Relaxed structures from a DFT study of a Ga vacancy near the interface of SiO2 on the polar faces of GaN

They can include metastable forms and reference structures, such as a clean host or a free molecule. Learned potentials proposed many of the starting structures, and made any amorphous part.

A periodic cell (Ga78H6N75O73Si33, charge +1), relaxed in r2SCAN:
265
Lattice="11.4786 0 0 -0.4415 11.4701 0 0.483 -0.349 25.1699" pbc="T T T"
N 2.281 8.867 0.427
N 8.443 7.218 0.51
N 4.577 11.134 0.598
N 9.365 4.196 0.705
N 6.232 4.9 0.749
N 3.205 5.756 0.72
N 0.099 6.499 0.714
N 5.394 8.027 0.685
N 1.867 0.481 0.843
N 0.992 3.488 0.848
N 10.688 9.58 0.824
N 7.703 10.367 0.845
N 10.295 1.204 0.906
N 7.178 1.941 0.901
N 4.091 2.747 0.965
Ga 10.235 7.751 1.243
Ga 4.049 9.369 1.189
Ga 3.698 0.905 1.329
Ga 7.998 5.447 1.255
Ga 1.86 7.084 1.251
Ga 7.181 8.562 1.313
Ga 1.007 10.11 1.301
Ga 6.74 0.127 1.375
Ga 8.959 2.445 1.433
Ga 2.743 4.019 1.432
Ga 11.105 4.758 1.355
Ga 4.98 6.221 1.363
Ga 0.543 1.723 1.492
Ga 5.862 3.203 1.519
Ga 9.435 10.906 1.488
N 1.877 7.067 3.25
N 10.228 7.791 3.243
N 4.056 9.347 3.199
N 6.728 0.135 3.349
N 3.651 0.918 3.321
N 11.129 4.741 3.321
N 8.044 5.506 3.257
N 4.969 6.281 3.32
N 7.161 8.548 3.284
N 0.99 10.094 3.271
N 0.556 1.701 3.418
N 8.929 2.449 3.392
N 5.849 3.209 3.44
N 2.747 4.004 3.372
N 9.387 10.86 3.42
Ga 1.885 0.4 3.949
Ga 3.195 5.794 3.935
Ga 0.099 6.54 3.896
Ga 8.487 7.269 3.917
Ga 5.366 8.092 3.884
Ga 2.317 8.845 3.908
Ga 10.715 9.556 3.935
Ga 4.51 11.104 3.938
Ga 10.266 1.182 4.021
Ga 7.169 1.915 4.006
Ga 4.061 2.702 3.992
Ga 0.982 3.493 3.994
Ga 9.362 4.248 3.957
Ga 6.303 5.012 3.96
Ga 7.609 10.328 3.959
N 1.864 0.405 5.905
N 4.061 2.726 5.948
N 0.995 3.482 5.932
N 9.365 4.242 5.915
N 6.295 5.025 5.93
N 3.232 5.797 5.91
N 0.111 6.537 5.881
N 8.476 7.274 5.902
N 5.343 8.122 5.893
N 2.303 8.861 5.875
N 10.707 9.564 5.893
N 7.592 10.306 5.946
N 4.503 11.126 5.908
N 10.26 1.157 5.975
N 7.149 1.922 5.952
Ga 3.611 0.933 6.542
Ga 8.92 2.449 6.538
Ga 11.141 4.742 6.529
Ga 4.997 6.327 6.471
Ga 1.891 7.072 6.488
Ga 10.248 7.801 6.531
Ga 7.127 8.518 6.474
Ga 9.376 10.813 6.549
Ga 6.713 0.133 6.555
Ga 0.568 1.691 6.562
Ga 5.838 3.232 6.552
Ga 2.745 4.025 6.563
Ga 8.057 5.497 6.592
Ga 4.017 9.393 6.627
Ga 0.965 10.114 6.557
N 1.977 7.121 8.417
N 6.682 0.08 8.51
N 3.601 0.948 8.491
N 0.572 1.693 8.519
N 8.895 2.419 8.466
N 5.838 3.269 8.505
N 2.768 4.105 8.507
N 11.164 4.73 8.471
N 10.221 7.792 8.488
N 0.958 10.128 8.531
N 9.334 10.742 8.501
N 8.082 5.449 8.553
N 5.252 6.577 8.571
N 6.901 8.281 8.569
N 5.636 7.851 8.912
Ga 10.233 1.133 9.018
Ga 0.18 6.543 8.997
Ga 7.132 1.921 9.136
Ga 4.047 2.76 9.078
Ga 9.417 4.169 9.141
Ga 2.388 8.913 9.061
Ga 4.431 11.073 9.068
Ga 1.871 0.425 9.222
Ga 0.999 3.486 9.195
Ga 3.265 5.893 9.21
Ga 8.526 7.183 9.24
Ga 10.713 9.533 9.224
Ga 7.556 10.282 9.2
Ga 6.359 4.971 9.293
N 10.23 1.15 10.89
N 0.253 6.516 10.854
N 3.994 2.749 10.955
N 2.428 8.812 10.993
N 4.53 11.107 11.043
N 7.125 1.922 11.073
N 9.381 4.184 11.072
N 3.288 5.777 11.102
N 7.729 10.309 11.109
N 0.919 3.423 11.209
N 8.527 7.25 11.181
N 10.807 9.471 11.248
N 1.927 0.403 11.267
N 6.238 4.936 11.266
Ga 4.207 9.267 11.47
Ga 11.13 4.839 11.612
N 5.52 8.02 11.602
Ga 6.785 0.114 11.682
Ga 3.756 1.018 11.716
Ga 0.427 1.558 11.712
Ga 8.924 2.392 11.665
Ga 5.727 3.092 11.746
Ga 1.938 7.026 11.737
Ga 10.377 7.582 11.69
Ga 9.534 10.876 11.695
Ga 2.74 4.006 11.796
Ga 8.043 5.427 11.792
Ga 1.139 10.02 11.879
Ga 7.281 8.584 11.983
Ga 4.95 6.262 12.068
O 10.654 6.056 13.05
O 10.946 0.319 13.188
O 4.908 2.015 13.198
H 1.733 6.993 13.247
H 2.747 4.002 13.32
O 8.956 2.02 13.431
O 6.222 11.237 13.416
O 8.218 5.303 13.572
O 1.54 9.729 13.609
O 7.625 8.979 13.733
O 4.802 6.178 13.888
Si 9.831 0.956 14.268
Si 9.64 5.585 14.259
Si 7.122 10.36 14.428
Si 4.991 2.411 14.809
O 8.486 11.198 14.811
O 6.114 3.599 14.862
O 3.22 8.049 14.881
Si 2.423 9.459 14.924
O 10.195 4.258 14.962
O 3.561 10.625 14.967
Si 3.936 6.626 15.174
O 3.546 2.931 15.308
O 9.652 6.83 15.287
O 2.772 5.496 15.406
O 10.614 1.693 15.465
O 5.45 1.177 15.732
O 1.015 3.473 15.712
O 6.118 10.217 15.705
Si 10.925 3.209 15.954
Si 2.519 4.001 15.967
O 7.394 5.83 16.024
Si 4.755 11.059 15.981
Si 6.806 4.299 16.159
O 1.528 9.515 16.257
Si 8.537 6.933 16.446
O 4.788 6.776 16.584
O 7.937 3.289 16.709
O 8.192 8.506 16.665
O 10.506 9.857 16.857
O 5.642 4.424 17.285
O 10.375 3.351 17.486
Si 0.509 9.57 17.487
Si 9.028 9.632 17.496
O 4.252 10.796 17.494
O 2.683 4.033 17.551
O 8.115 10.954 17.691
Si 5.29 5.904 17.878
O 9.136 6.45 17.869
Si 8.845 3.19 18.059
O 0.537 8.156 18.299
O 0.944 10.778 18.5
O 6.625 6.4 18.7
O 8.6 1.801 18.831
Si 2.764 4.835 18.935
O 4.092 5.77 18.948
Si 4.89 -0.179 19.025
Si 8.022 0.303 19
O 9.376 9.164 19.014
O 8.382 4.344 19.109
Si 8.162 5.952 19.07
O 6.431 0.276 19.155
O 1.475 5.786 19.168
O 4.002 1.158 19.283
Si 1.012 7.281 19.581
Si 1.204 -0.162 20.03
O 2.879 3.649 20.005
O 4.036 10.045 20.008
O 2.297 8.017 20.233
O 1.65 1.375 20.274
Si 3.122 2.086 20.292
O 8.154 11.057 20.347
Si 9.441 10.085 20.353
O 10.701 11.089 20.441
O 8.626 6.611 20.464
O 11.261 7.116 20.652
Si 2.876 9.361 20.925
O 1.671 10.432 21.036
Si 9.799 7.356 21.295
O 9.513 8.943 21.483
O 3.949 2.184 21.677
O 5.346 0.04 22.327
O 3.24 8.933 22.464
Si 4.829 1.476 22.805
O 9.677 6.753 22.829
O 5.729 8.964 23.406
O 4.904 4.463 23.518
O 11.06 4.579 23.549
O 1.102 7.658 23.504
O 6.044 2.236 23.581
O 9.751 2.228 23.628
O 8.355 4.428 23.643
O 2.312 5.051 23.566
O 6.97 6.565 23.65
O 1.109 1.208 23.731
O 7.783 -0.238 23.809
O 4.272 6.911 23.796
O 8.316 8.638 23.829
Si 2.27 8.713 23.759
Ga 5.598 10.704 23.766
O 9.909 10.654 23.831
Ga 0.743 5.908 23.91
Si 8.528 7.051 23.928
O 1.622 10.211 23.866
O 3.696 1.032 23.957
Si 9.78 3.769 24.046
Ga 6.594 4.006 23.956
Ga 10.844 0.899 24.092
Si 3.764 5.388 24.086
Si 5.73 7.56 24.077
Si 2.298 0.29 24.247
Si 8.439 10.173 24.238
H 7.631 1.561 25.043
H 1.486 3.088 24.994
H 11.11 9.353 24.977
H 4.655 2.43 25.119

A periodic cell (Ga78H6N75O73Si33, charge +1), relaxed in r2SCAN:
265
Lattice="11.4786 0 0 -0.4415 11.4701 0 0.483 -0.349 25.1699" pbc="T T T"
N 2.288 8.862 0.42
N 8.447 7.215 0.499
N 4.583 11.126 0.589
N 9.368 4.195 0.691
N 6.237 4.896 0.733
N 3.209 5.747 0.702
N 0.101 6.492 0.699
N 5.4 8.025 0.669
N 1.875 0.474 0.837
N 0.996 3.482 0.84
N 10.696 9.575 0.815
N 7.712 10.367 0.832
N 10.303 1.201 0.899
N 7.186 1.941 0.885
N 4.097 2.737 0.951
Ga 1.863 7.075 1.24
Ga 10.239 7.747 1.238
Ga 4.059 9.36 1.193
Ga 3.706 0.896 1.327
Ga 11.108 4.753 1.347
Ga 8.003 5.446 1.251
Ga 4.984 6.218 1.35
Ga 7.187 8.561 1.304
Ga 1.014 10.102 1.301
Ga 6.749 0.128 1.363
Ga 8.966 2.445 1.425
Ga 2.749 4.01 1.419
Ga 0.552 1.716 1.489
Ga 5.867 3.2 1.508
Ga 9.444 10.901 1.481
N 8.046 5.506 3.243
N 1.877 7.056 3.227
N 10.235 7.787 3.233
N 4.074 9.331 3.199
N 6.74 0.137 3.325
N 3.662 0.906 3.315
N 11.131 4.734 3.312
N 4.97 6.268 3.296
N 7.175 8.548 3.261
N 1.003 10.083 3.267
N 0.568 1.689 3.415
N 8.939 2.449 3.382
N 5.853 3.203 3.426
N 2.751 3.987 3.357
N 9.405 10.857 3.408
Ga 3.196 5.784 3.919
Ga 0.101 6.534 3.889
Ga 8.49 7.271 3.92
Ga 5.399 8.065 3.892
Ga 2.329 8.824 3.902
Ga 10.726 9.549 3.935
Ga 7.619 10.328 3.949
Ga 4.532 11.095 3.93
Ga 1.899 0.386 3.951
Ga 10.274 1.18 4.016
Ga 7.177 1.913 3.996
Ga 4.069 2.691 3.987
Ga 0.985 3.486 3.986
Ga 9.36 4.252 3.954
Ga 6.302 5.01 3.958
N 1.883 0.387 5.912
N 7.16 1.93 5.937
N 4.064 2.706 5.946
N 0.983 3.47 5.924
N 9.354 4.255 5.911
N 6.294 5.014 5.907
N 3.202 5.772 5.867
N 0.101 6.529 5.871
N 8.484 7.282 5.884
N 5.404 8.064 5.871
N 2.323 8.83 5.861
N 10.728 9.561 5.895
N 7.617 10.336 5.904
N 4.536 11.11 5.89
N 10.271 1.169 5.967
Ga 3.642 0.899 6.543
Ga 8.926 2.46 6.534
Ga 5.845 3.234 6.548
Ga 2.738 4.008 6.547
Ga 11.131 4.737 6.524
Ga 4.963 6.29 6.549
Ga 1.884 7.045 6.483
Ga 10.242 7.798 6.535
Ga 4.088 9.329 6.546
Ga 9.393 10.823 6.541
Ga 6.742 0.14 6.553
Ga 0.581 1.677 6.559
Ga 8.036 5.521 6.59
Ga 7.161 8.558 6.565
Ga 1 10.084 6.562
N 4.918 6.078 8.436
N 1.902 7.035 8.42
N 3.976 9.447 8.44
N 6.763 0.15 8.513
N 3.634 0.913 8.499
N 0.599 1.662 8.519
N 8.916 2.456 8.463
N 5.841 3.23 8.498
N 2.692 3.996 8.497
N 11.127 4.708 8.473
N 10.236 7.791 8.497
N 7.339 8.609 8.467
N 0.987 10.089 8.544
N 9.431 10.815 8.494
N 8.02 5.507 8.558
Ga 10.259 1.175 9.023
Ga 0.142 6.506 9
Ga 7.167 1.949 9.14
Ga 4.05 2.736 9.063
Ga 9.359 4.221 9.136
Ga 2.336 8.781 9.127
Ga 4.555 11.125 9.123
Ga 1.903 0.389 9.228
Ga 0.957 3.449 9.197
Ga 3.209 5.78 9.178
Ga 8.458 7.275 9.235
Ga 10.723 9.532 9.22
Ga 7.649 10.338 9.191
Ga 6.259 5.013 9.262
N 10.229 1.177 10.898
N 3.985 2.751 10.946
N 0.222 6.518 10.866
N 7.127 1.945 11.084
N 9.354 4.204 11.071
N 3.229 5.76 11.113
N 2.388 8.789 11.065
N 7.742 10.356 11.128
N 4.544 11.133 11.093
N 0.892 3.422 11.22
N 8.508 7.264 11.198
N 1.93 0.399 11.279
N 6.216 4.944 11.262
N 10.794 9.481 11.252
Ga 4.173 9.294 11.439
Ga 11.098 4.839 11.619
N 5.502 8.044 11.616
Ga 6.797 0.145 11.711
Ga 3.757 1.027 11.734
Ga 0.427 1.555 11.725
Ga 8.921 2.413 11.677
Ga 5.721 3.108 11.736
Ga 10.347 7.593 11.688
Ga 9.536 10.9 11.698
Ga 2.716 3.988 11.786
Ga 8.014 5.445 11.787
Ga 1.901 7.009 11.758
Ga 1.113 10.023 11.908
Ga 4.927 6.255 12.011
Ga 7.284 8.615 11.961
O 10.646 6.045 13.065
O 10.963 0.334 13.194
O 4.891 2.034 13.2
H 2.732 3.939 13.317
H 1.676 6.935 13.276
O 8.965 2.021 13.442
O 6.685 -0.163 13.454
O 8.2 5.294 13.57
O 7.562 8.991 13.733
O 1.479 9.746 13.651
O 4.791 6.23 13.849
Si 9.842 0.958 14.275
Si 9.618 5.581 14.26
Si 7.118 10.386 14.442
Si 4.973 2.42 14.809
O 8.512 11.181 14.811
O 6.084 3.619 14.87
O 3.183 8.053 14.863
Si 2.401 9.473 14.932
O 10.165 4.26 14.982
O 3.56 10.621 14.955
Si 3.922 6.644 15.153
O 3.522 2.926 15.31
O 2.776 5.489 15.349
O 9.63 6.837 15.277
O 10.613 1.695 15.481
O 5.428 1.189 15.737
O 0.995 3.494 15.716
O 6.116 10.239 15.72
Si 10.906 3.216 15.965
Si 2.503 4.01 15.953
O 7.374 5.844 16.026
Si 4.742 11.069 15.98
Si 6.791 4.312 16.163
O 1.547 9.526 16.29
Si 8.524 6.945 16.443
O 4.767 6.781 16.564
O 7.919 3.298 16.71
O 8.188 8.521 16.663
O 10.509 9.86 16.85
O 5.629 4.439 17.293
O 10.358 3.355 17.497
O 2.677 4.085 17.532
Si 0.503 9.575 17.499
Si 9.03 9.645 17.491
O 4.228 10.797 17.487
O 8.123 10.971 17.685
Si 5.278 5.923 17.872
O 9.125 6.46 17.864
Si 8.824 3.201 18.063
O 0.528 8.156 18.3
O 0.927 10.782 18.515
O 6.613 6.427 18.688
O 8.575 1.815 18.836
Si 2.761 4.856 18.933
O 4.082 5.802 18.945
Si 4.879 -0.18 19.017
Si 8.014 0.31 18.995
O 9.38 9.181 19.011
O 6.422 0.268 19.137
O 8.357 4.36 19.106
Si 8.146 5.969 19.065
O 1.468 5.793 19.185
O 3.995 1.159 19.275
Si 1 7.289 19.588
Si 1.195 -0.148 20.042
O 2.893 3.654 19.981
O 4.028 10.048 20.005
O 2.279 8.034 20.24
O 1.64 1.392 20.266
Si 3.118 2.091 20.281
O 8.146 11.065 20.342
Si 9.435 10.097 20.355
O 8.609 6.626 20.458
O 10.694 11.101 20.46
O 11.247 7.121 20.65
Si 2.87 9.373 20.93
O 1.675 10.456 21.046
Si 9.786 7.363 21.293
O 9.502 8.95 21.479
O 3.941 2.18 21.669
O 5.371 0.046 22.312
O 3.243 8.946 22.465
Si 4.826 1.473 22.793
O 9.674 6.753 22.822
O 5.73 8.96 23.385
O 4.911 4.464 23.493
O 11.062 4.576 23.53
O 2.317 5.043 23.547
O 1.114 7.648 23.491
O 6.036 2.242 23.566
O 9.759 2.224 23.616
O 8.36 4.42 23.62
O 6.973 6.561 23.639
O 1.117 1.204 23.723
O 7.784 -0.242 23.796
O 4.275 6.907 23.78
O 8.314 8.638 23.818
Si 2.274 8.708 23.761
Ga 5.599 10.696 23.764
O 9.912 10.655 23.817
O 3.704 1.005 23.939
Ga 6.601 4.016 23.946
Ga 0.749 5.9 23.9
Si 8.528 7.052 23.924
O 1.612 10.201 23.865
Si 9.785 3.766 24.033
Ga 10.852 0.897 24.085
Si 3.767 5.383 24.071
Si 5.733 7.559 24.064
Si 2.3 0.278 24.243
Si 8.443 10.172 24.228
H 7.646 1.563 25.028
H 1.486 3.078 24.985
H 11.123 9.347 24.968
H 4.663 2.416 25.105

A periodic cell (Ga78H6N75O73Si33, charge +1, net moment 4 μB), relaxed in r2SCAN:
265
Lattice="11.4786 0 0 -0.4415 11.4701 0 0.483 -0.349 25.1699" pbc="T T T"
N 2.29 8.858 0.426
N 8.449 7.21 0.504
N 4.583 11.122 0.591
N 9.371 4.19 0.692
N 6.238 4.89 0.738
N 3.211 5.742 0.706
N 0.104 6.488 0.703
N 5.401 8.02 0.676
N 1.874 0.47 0.84
N 0.997 3.477 0.841
N 10.697 9.57 0.816
N 7.713 10.363 0.837
N 10.304 1.198 0.898
N 7.187 1.937 0.887
N 4.098 2.734 0.955
Ga 1.866 7.07 1.242
Ga 10.243 7.743 1.238
Ga 4.06 9.357 1.195
Ga 3.705 0.893 1.326
Ga 11.11 4.748 1.349
Ga 8.004 5.439 1.25
Ga 7.189 8.557 1.307
Ga 1.015 10.099 1.301
Ga 6.748 0.124 1.362
Ga 8.967 2.44 1.425
Ga 2.749 4.005 1.421
Ga 4.986 6.211 1.353
Ga 0.552 1.713 1.49
Ga 5.868 3.194 1.511
Ga 9.446 10.899 1.48
N 8.049 5.5 3.245
N 1.88 7.052 3.232
N 10.239 7.784 3.235
N 4.075 9.328 3.207
N 6.741 0.133 3.328
N 3.662 0.903 3.317
N 11.133 4.731 3.314
N 4.972 6.262 3.303
N 7.178 8.545 3.269
N 1.004 10.08 3.269
N 0.57 1.686 3.416
N 8.939 2.445 3.384
N 5.854 3.196 3.429
N 2.751 3.983 3.358
N 9.407 10.854 3.409
Ga 3.194 5.777 3.92
Ga 0.104 6.529 3.89
Ga 8.497 7.264 3.913
Ga 5.399 8.059 3.882
Ga 2.326 8.821 3.899
Ga 10.727 9.547 3.934
Ga 7.624 10.33 3.944
Ga 4.532 11.097 3.927
Ga 1.899 0.384 3.95
Ga 10.276 1.178 4.014
Ga 7.178 1.909 3.997
Ga 4.069 2.688 3.987
Ga 0.986 3.482 3.986
Ga 9.363 4.247 3.953
Ga 6.307 5.001 3.955
N 1.885 0.383 5.915
N 7.162 1.921 5.943
N 4.066 2.703 5.949
N 0.985 3.466 5.925
N 9.357 4.249 5.913
N 6.298 5.004 5.909
N 3.205 5.767 5.873
N 0.111 6.525 5.874
N 8.493 7.275 5.883
N 5.409 8.057 5.884
N 2.324 8.827 5.867
N 10.73 9.559 5.897
N 7.622 10.335 5.906
N 4.537 11.108 5.897
N 10.274 1.167 5.968
Ga 3.641 0.9 6.541
Ga 8.928 2.456 6.53
Ga 5.848 3.223 6.545
Ga 2.737 4 6.545
Ga 11.135 4.733 6.521
Ga 4.967 6.275 6.506
Ga 1.89 7.041 6.487
Ga 10.254 7.792 6.526
Ga 7.174 8.553 6.51
Ga 4.089 9.325 6.496
Ga 9.399 10.823 6.534
Ga 6.744 0.134 6.553
Ga 0.584 1.675 6.554
Ga 8.04 5.513 6.582
Ga 0.999 10.083 6.559
N 4.917 6.042 8.439
N 1.914 7.041 8.428
N 7.397 8.621 8.446
N 3.931 9.495 8.427
N 6.759 0.144 8.525
N 3.631 0.911 8.505
N 0.599 1.665 8.52
N 8.915 2.453 8.466
N 5.838 3.226 8.505
N 2.698 4.004 8.499
N 11.13 4.71 8.474
N 10.249 7.793 8.494
N 9.426 10.814 8.496
N 8.023 5.505 8.562
N 0.991 10.094 8.551
Ga 10.264 1.178 9.017
Ga 0.143 6.51 9
Ga 7.165 1.952 9.136
Ga 4.041 2.737 9.067
Ga 9.368 4.215 9.132
Ga 4.553 11.174 9.148
Ga 1.897 0.397 9.225
Ga 0.958 3.452 9.188
Ga 3.168 5.769 9.199
Ga 8.509 7.254 9.229
Ga 2.289 8.779 9.152
Ga 10.726 9.539 9.211
Ga 7.665 10.379 9.197
Ga 6.285 4.971 9.271
N 10.23 1.179 10.896
N 0.23 6.517 10.867
N 3.985 2.755 10.954
N 7.125 1.946 11.088
N 9.353 4.206 11.073
N 3.229 5.765 11.121
N 2.385 8.787 11.089
N 7.739 10.359 11.139
N 4.541 11.143 11.118
N 0.894 3.425 11.217
N 8.505 7.266 11.196
N 1.928 0.403 11.287
N 6.215 4.947 11.274
N 10.789 9.48 11.257
Ga 4.108 9.356 11.541
Ga 11.102 4.84 11.615
Ga 6.803 0.157 11.733
Ga 0.429 1.568 11.718
Ga 8.923 2.415 11.674
Ga 5.719 3.101 11.742
Ga 10.358 7.587 11.689
N 5.479 8.058 11.722
Ga 9.545 10.91 11.697
Ga 3.742 1.046 11.755
Ga 2.708 3.984 11.802
Ga 8.019 5.442 11.794
Ga 1.892 6.996 11.798
Ga 1.093 10.035 11.919
Ga 4.897 6.19 12.044
Ga 7.342 8.63 11.977
O 10.626 6.056 13.057
O 10.961 0.333 13.195
O 4.889 2.034 13.213
H 2.738 3.956 13.328
H 1.679 6.938 13.307
O 8.94 1.997 13.436
O 6.21 11.264 13.461
O 8.187 5.31 13.579
O 1.511 9.771 13.65
O 7.515 8.954 13.76
O 4.809 6.292 13.866
Si 9.833 0.95 14.273
Si 9.611 5.588 14.261
Si 7.101 10.37 14.459
Si 4.971 2.43 14.823
O 8.505 11.161 14.792
O 6.074 3.638 14.871
O 3.189 8.078 14.889
O 10.163 4.256 14.958
Si 2.407 9.497 14.951
O 3.568 10.643 14.965
Si 3.925 6.668 15.178
O 3.52 2.929 15.328
O 9.634 6.836 15.287
O 2.797 5.498 15.366
O 10.603 1.698 15.473
O 5.444 1.203 15.748
O 0.994 3.506 15.707
O 6.113 10.245 15.747
Si 10.905 3.22 15.953
Si 2.502 4.02 15.964
O 7.372 5.856 16.032
Si 4.744 11.087 16
Si 6.785 4.326 16.166
O 1.541 9.558 16.297
Si 8.525 6.954 16.451
O 4.776 6.805 16.582
O 7.913 3.31 16.707
O 8.194 8.531 16.665
O 10.509 9.875 16.856
O 5.622 4.453 17.294
O 10.354 3.367 17.483
O 2.656 4.087 17.545
Si 0.502 9.592 17.512
Si 9.033 9.656 17.499
O 4.22 10.818 17.5
O 8.122 10.98 17.687
Si 5.276 5.934 17.885
O 9.123 6.471 17.873
Si 8.822 3.21 18.058
O 0.53 8.165 18.299
O 0.923 10.794 18.531
O 6.612 6.431 18.699
O 8.578 1.823 18.829
Si 2.753 4.861 18.944
O 4.074 5.808 18.949
Si 4.879 -0.169 19.034
Si 8.015 0.32 18.998
O 9.385 9.194 19.018
O 6.424 0.278 19.14
O 8.359 4.366 19.104
Si 8.146 5.975 19.074
O 1.462 5.803 19.193
O 3.995 1.169 19.295
Si 0.999 7.301 19.592
O 2.893 3.663 19.995
O 4.034 10.05 20.009
Si 1.198 -0.138 20.061
O 2.277 8.047 20.239
O 1.641 1.403 20.283
Si 3.119 2.101 20.303
O 8.15 11.079 20.344
Si 9.436 10.106 20.367
O 8.609 6.629 20.465
O 10.698 11.104 20.481
O 11.243 7.138 20.651
Si 2.875 9.379 20.939
O 1.686 10.468 21.057
Si 9.784 7.37 21.302
O 9.49 8.955 21.486
O 3.946 2.193 21.686
O 5.355 0.041 22.314
O 3.247 8.939 22.468
Si 4.831 1.471 22.805
O 9.675 6.754 22.826
O 5.734 8.956 23.39
O 4.916 4.467 23.495
O 11.062 4.576 23.53
O 1.117 7.644 23.494
O 6.044 2.232 23.579
O 9.762 2.222 23.613
O 8.361 4.419 23.626
O 2.32 5.038 23.55
O 6.973 6.558 23.643
O 1.117 1.195 23.721
O 7.785 -0.247 23.799
O 4.272 6.908 23.788
O 8.316 8.632 23.827
Si 2.28 8.702 23.765
O 9.912 10.65 23.82
Ga 5.6 10.695 23.757
Ga 0.753 5.895 23.905
Si 8.528 7.046 23.93
O 1.62 10.196 23.869
O 3.703 1.011 23.95
Si 9.786 3.763 24.034
Ga 6.601 4.003 23.951
Ga 10.852 0.893 24.087
Si 3.771 5.38 24.073
Si 5.733 7.555 24.069
Si 2.302 0.275 24.246
Si 8.444 10.168 24.232
H 7.642 1.56 25.03
H 1.488 3.073 24.986
H 11.124 9.343 24.969
H 4.666 2.414 25.11
